DFT results

Compound, Space group, Method, Remark, Top optical phonon [cm-1]
Cd4Bi2O, I4/mmm, MACE-MPA-0 (machine-learned potential), without LO-TO splitting, 315